First-principles data

1. AlRu2Lu3 in No. 123, -2.4% (001) biaxial strain: GGA-PBEsol volume 18.6 Å^3/atom
2. MgRbAs in No. 129: PET-OMAD-S (machine-learned potential) single-crystal elastic constant C44 12.16 GPa, Poisson's ratio (Hill) 0.227, speed of sound (longitudinal, polycrystalline) 3.603 km/s, transverse sound velocity v_t of the polycrystalline aggregate 2.140 km/s, Debye temperature (elastic) 232.2 K